DFT results

vdW-DF2 predicts that a neutral N vacancy (site 1 of 3) in ordered In₀.₆Ga₀.₄N [Imm2] (30-site supercell, all Δμ = 0 relative to the elemental phases) (remark: doubtful: it includes the strain energy of another functional's geometry) has a defect formation enthalpy ΔH_f of 2.00 eV. PET-OMAD-S (machine-learned potential) predicts that MoV₃N₄ [P6̄m2] has a Debye temperature Θ_D from the average sound velocity of 915.6 K.